First-principles data

crystal & space group & system & method & remark & result \\
\hline
GaAs & F-43m & Mn on Ga's site at the Ga core of the 90° Shockley partial, Burgers vector 1/6⟨112⟩, line along ⟨110⟩, glide plane (111), core structure: glide set, with the double-period reconstruction, one defect per 16.0 Å of line & r²SCAN & this method missed its lab check in Si & segregation energy to the dislocation for charge state 0, sign chosen so that positive means attraction 0.52 eV \\
cubic elemental silicon (Si) & Fd-3m & interstitial nitrogen atom at a pure-edge Lomer dislocation, Burgers vector 1/2⟨110⟩, line along ⟨110⟩, glide plane (001), core structure: 5/7 ring, one defect per 15.4 Å of line & dielectric-dependent r²SCAN hybrid on r²SCAN geometries & the same calculation in r2SCAN missed its lab check; the crystal between the cell's cores is strongly sheared & defect–dislocation binding energy at midgap E_F, q = -1 at the core and q = 0 in the bulk, positive for attraction 1.88 eV \\
hexagonal carborundum (SiC) & P63mc & B substituting for Si at the 30° Si-core basal Shockley partial, 4H polytype, Burgers vector 1/3⟨1-100⟩, line along ⟨11-20⟩, glide plane (0001), core structure: glide set, with its core atoms paired along the line, one defect per 12.3 Å of line & HSE06 on r²SCAN geometries & the same calculation in r2SCAN missed its lab check in Si & binding energy to the dislocation (positive = attractive) at a Fermi level 0.72 eV above the VBM 2.93 eV; binding energy to the dislocation (positive = attractive) at a Fermi level 2.96 eV above the VBM 0.72 eV \\
cubic wolfram (W) & Im-3m & Ga solute substituting for W at the edge dislocation with Burgers vector 1/2⟨111⟩, b = 1/2⟨111⟩, line direction ⟨112⟩, slip plane (110), defect spacing of 7.7 Å along the line & PBEsol & the same calculation in r2SCAN missed its lab check & dislocation binding energy E_b (E_b > 0 means attraction) 1.03 eV \\